At the optB88-vdW//rev-vdW-DF2 level, splitting of chemisorbed AlFI into adsorbed AlI and a fluorine adatom on Al-terminated NiAl(100) (remark: this method puts whole depositions too far uphill) shows a reaction energy for separately adsorbed reactants and products of -0.46 eV.